ZnCs2Cl3F2 [Amm2]; OFR2; density of states within about 0.2 eV of the Fermi level: 1.061 states/eV per atom
CrMo2W2N5 [P3m1], at 15 GPa; MGGAC; density of states within about 0.4 eV of the Fermi level: 0.647 states/eV per atom